Calculated properties

Calculations on La₆Mg₄Pd₁₃ (space group Im3̄m) with DFT (r2SCAN) yield a nearest neighbours (Mg–Pd) of 2.73 Å and a nearest neighbours (La–Pd) of 3.00 Å.
Calculations on NaGeCl₃ (space group P2₁/c) with r2SCAN+rVV10 yield a nearest neighbours (Ge–Cl) of 2.35 Å and a nearest neighbours (Na–Cl) of 2.74 Å.
Calculations on Pt₂PdGa (space group P4/mmm) with DFT (r2SCAN) yield a nearest neighbours (Pt–Ga) of 2.75 Å and a nearest neighbours (Pt–Pd) of 2.75 Å.
Calculations on PtAg₃ (space group P4/mmm) with DFT (r2SCAN) yield a nearest neighbours (Ag–Ag) of 2.84 Å and a nearest neighbours (Pt–Pt) of 2.84 Å.
With r2SCAN+rVV10, we obtain for LiInUSe3 (space group P21/m) a nearest neighbours (Li–Se) of 2.53 Å, a nearest neighbours (U–Se) of 2.74 Å and a nearest neighbours (In–Se) of 3.19 Å.
Calculations on Ti3CSb (space group Cmcm) with DFT (r2SCAN) yield a nearest neighbours (Ti–C) of 2.13 Å and a nearest neighbours (Ti–Sb) of 2.81 Å.
Calculations on Cs2Cu2F7 (space group C2/m) with DFT (r2SCAN) yield a nearest neighbours (Cu–F) of 1.80 Å and a nearest neighbours (Cs–F) of 3.05 Å.
Calculations on Ir₂MnAl (space group P4/mmm) with DFT (r2SCAN) yield a nearest neighbours (Ir–Al) of 2.61 Å and a nearest neighbours (Ir–Mn) of 2.61 Å.
Calculations on RbAg₂AsS₄ (space group I4̄2m) with r2SCAN+rVV10 yield a nearest neighbours (As–S) of 2.18 Å, a nearest neighbours (Ag–S) of 2.60 Å and a nearest neighbours (Rb–S) of 3.23 Å.
Calculations on Sb2Se (space group C2/m) with r2SCAN+rVV10 yield a nearest neighbours (Sb–Se) of 2.63 Å and a nearest neighbours (Sb–Sb) of 3.05 Å.
Calculations on Tl₄Ce₃ScS₈ (space group R3̄m) with r2SCAN+rVV10 yield a nearest neighbours (Sc–S) of 2.66 Å, a nearest neighbours (Ce–S) of 2.83 Å and a nearest neighbours (Tl–S) of 3.19 Å.
Calculations on Ac₆US₁₂ (space group R3̄) with r2SCAN+rVV10 yield a nearest neighbours (U–S) of 2.57 Å and a nearest neighbours (Ac–S) of 2.89 Å.
With DFT (r2SCAN), we obtain for SrZn2Al3 (space group P6/mmm) a nearest neighbours (Zn–Al) of 2.67 Å and a nearest neighbours (Sr–Zn) of 3.28 Å.
Calculations on Sc3MoC4 (space group Immm) with DFT (r2SCAN) yield a nearest neighbours (C–C) of 1.45 Å, a nearest neighbours (Mo–C) of 2.21 Å and a nearest neighbours (Sc–C) of 2.35 Å.
With r2SCAN+U, we obtain for Pb3Mn3(TeO6)(PO4)2 (space group P321) a nearest neighbours (P–O) of 1.52 Å, a nearest neighbours (Te–O) of 1.93 Å, a nearest neighbours (Mn–O) of 2.02 Å and a nearest neighbours (Pb–O) of 2.34 Å.
With r2SCAN+rVV10, we obtain for C₂₆H₂₆Br₂N₄O₂ (space group P1̄) a nearest neighbours (C–H) of 1.08 Å, a nearest neighbours (C–O) of 1.22 Å, a nearest neighbours (C–N) of 1.32 Å, a nearest neighbours (C–C) of 1.33 Å and a nearest neighbours (C–Br) of 1.90 Å.
With r2SCAN+rVV10, we obtain for C₂₀H₂₀Br₂CuN₄O₄ (space group P1̄) a nearest neighbours (H–C) of 1.08 Å, a nearest neighbours (C–O) of 1.24 Å, a nearest neighbours (N–C) of 1.33 Å, a nearest neighbours (Cu–O) of 1.93 Å and a nearest neighbours (Cu–Br) of 2.41 Å.
Calculations on Ti₂MoB₆ (space group P6/mmm) with DFT (r2SCAN) yield a nearest neighbours (B–B) of 1.73 Å, a nearest neighbours (Ti–B) of 2.37 Å and a nearest neighbours (Mo–B) of 2.38 Å.
Calculations on Rb₂PaPuO₆ (space group P4/mmm) with r2SCAN+U yield a nearest neighbours (Pu–O) of 2.14 Å, a nearest neighbours (Pa–O) of 2.17 Å and a nearest neighbours (Rb–O) of 3.03 Å.
Calculations on YAl₁₁ (space group I4₁/amd) with DFT (r2SCAN) yield a nearest neighbours (Al–Al) of 2.64 Å and a nearest neighbours (Y–Al) of 3.40 Å.
With r2SCAN+U, we obtain for K2NaCrO4 (space group I-4) a nearest neighbours (Cr–O) of 1.70 Å, a nearest neighbours (Na–O) of 2.24 Å and a nearest neighbours (K–O) of 2.60 Å.
With DFT (r2SCAN), we obtain for Th₃Ni₃Sn₄ (space group I4̄3d) a nearest neighbours (Ni–Sn) of 2.67 Å and a nearest neighbours (Th–Ni) of 2.96 Å.
Calculations on HfPtGa (space group P6̄2c) with DFT (r2SCAN) yield a nearest neighbours (Pt–Ga) of 2.60 Å and a nearest neighbours (Hf–Pt) of 2.78 Å.
With DFT (r2SCAN), we obtain for La₂NbPt₃Si₄ (space group P4̄m2) a nearest neighbours (Pt–Si) of 2.44 Å, a nearest neighbours (Nb–Si) of 2.58 Å and a nearest neighbours (La–Si) of 3.25 Å.